* InNiY in C2/m, No. 12: PET-OMat-S (machine-learned potential) min. optical phonon freq. at Γ (imag. as negative) 72.83 1/cm
* AlGaN4Sc2 in I-4, No. 82, +3% uniaxial strain along [110], other dimensions held: PBEsol min. optical phonon freq. at Γ (imag. as negative) 220.1 1/cm, mean high-frequency relative permittivity 6.289, zero-frequency electronic refractive index (directional average) 2.508